Calculated properties

Task: estimate the rev-vdW-DF2 result for solid Fe(C12H12) (C12H12 has SMILES c1c[cH-]c(CCc2ccc[cH-]2)c1) (crystal type: molecular, space group: Pbca, formula units per cell: 8).
Answer: mean Fe-C bond length 2.025 Å, shortest intermolecular C-H contact 2.60 Å, shortest intermolecular H-H contact 2.29 Å, shortest intermolecular C-C contact 3.59 Å and shortest intermolecular Fe-C contact 3.94 Å